lithium calcium lanthanum telluride (Li5CaLaTe2) (P4/nmm)
functional: DFT (r2SCAN)
polarization contrast in reflectance at 800 nm: 5 points